transition-state theory on r2SCAN+rVV10 gives the reaction Si-H + NH3 → Si-NH2 + H2 of one molecule with one Si-H bond in amorphous hydrogenated silicon carbonitride (a-SiCN:H) containing 39 at.% hydrogen (Si36N22C28H54 model) (one representative 1.49 Å bond, attacked Si coordinated by 1 H and 3 C, leaving H by 1 Si) (remark: not checked against measurements; the glass is a bond-switching model; no tunnelling or back reaction) a log10 of the prefactor in s⁻¹ (including the zero-point term, 900 °C) of 13.1.
transition-state theory on r2SCAN+rVV10 predicts that the reaction Si-H + HCl → Si-Cl + H2 of one molecule with one Si-H bond in amorphous SiC:H dielectric whose H atomic fraction is 42% (represented by Si40C44H60) (at one 1.49 Å bond picked for a low transition state and for a low product, with the attacked Si bonded to 1 H and 3 C, and the leaving H to 1 Si) (remark: not checked against measurements; the glass is a bond-switching model; no tunnelling or back reaction) has a log10 of the prefactor in s⁻¹ (including the zero-point term, 900 °C) of 13.3.